Calculations on an O vacancy near the interface of SiO2 on the polar faces of Al0.25Ga0.75N (1.4 Å into the amorphous SiO2 from interface 2, the N face, (000-1), of Al0.25Ga0.75N against SiO2, at a site bonded to 2 Si) with HISS (remark: one site in one model; a metastable level in HSE06; the same calculation in HSE06 missed its lab check) yield a trap energy ET − EV for the +1/0 transition, with respect to the Al0.25Ga0.75N valence band of 1.73 eV.